Simulation summary

the gas-phase abstraction Al(N(CH3)2)3 + F → Al(CH3NCH2)(N(CH3)2)2 + HF by ωB97X-D3(BJ) -> C-H distance (reacting bond in the first reactant) 1.11 Å, C-H Mayer bond order (reacting bond in the first reactant) 0.95, Hirshfeld charge on the Al in the first reactant 0.58 e, Hirshfeld charge on the C at the reaction site in the first reactant -0.07 e
transition state of the gas-phase abstraction Cu(Me-amd) + NH2 → Cu(CH3NC(CH3)NCH2) + NH3, doublet path; Me-amd: N,N'-dimethylacetamidinate by ωB97X-D3(BJ) -> C-H distance (breaking bond) 1.26 Å, C-H Mayer bond order (breaking bond) 0.64, N-H distance (forming bond) 1.59 Å, N-H Mayer bond order (forming bond) 0.29